First-principles data

Crystal & Space group & Case & Functional & Remark & Result \\
\hline
3C-SiC & F-43m & defect pair of Al at the Si position and B at the Si position, 3C polytype, charge -1, spin 1/2, about Cs symmetry, nucleus: C with 3 Si at 1.85 to 1.87 Å and 1 Al at 1.98 Å, 3.39 Å from the atom with the most spin & hybrid DFT (HSE06) & - & ¹³C isotropic hyperfine parameter a_iso 4.61 MHz; anisotropic ¹³C HFC A_aniso (A∥ = A_iso + 2A_aniso) 3.53 MHz; Voronoi spin population of the atom 0.031 electrons; s-projected spin magnetization within the atom's PAW sphere 0.001 electrons; atomic p spin population ρ_p (PAW sphere) 0.018 electrons \\
C & Fd-3m & W on C's site, charge 0, spin 1, about Td symmetry, nucleus: C with 4 C at 1.54 Å, 3.57 Å from the atom with the most spin, mean of 6 alike & r2SCAN on HSE06 geometries & in a test radical the isotropic part was over 25% off the all-electron value & ¹³C isotropic hyperfine parameter a_iso 0.02 MHz; anisotropic ¹³C HFC A_aniso (A∥ = A_iso + 2A_aniso) 0.43 MHz \\